Simulation summary

Q: What does DFT-r2SCAN give for a sheet of TiReS4 (remark: doubtful: it includes the strain energy of another functional's geometry)?
A: The formation energy is -1.00 eV/atom.

Q: What does DFT-PBEsol give for WGe (space group P2₁3)?
A: The formation energy is 0.05 eV/atom.